{"compound": "H_i defect in amorphous In-Sn-Zn oxide, cation ratio In:Sn:Zn = 1:1:1", "method": "HSE06", "remark": "a learned potential made the glass; not checked against measurements; leaves out levels buried in the valence band; some of its traps are shallow in r2SCAN, and may ionise in a larger cell", "site standard deviation of the occupied KS defect level for hydroxyl plus two trapped electrons at charge -1 [eV]": 0.44}
{"compound": "H_i in a-InGaSnZnO (In:Ga:Sn:Zn = 2:1:1:2)", "method": "r²SCAN", "remark": "a learned potential made the glass; not checked against measurements; leaves out levels buried in the valence band; some of its traps are shallow in r2SCAN, and may ionise in a larger cell", "site standard deviation of the occupied KS defect level for hydroxyl plus two trapped electrons at charge -1 [eV]": 0.38}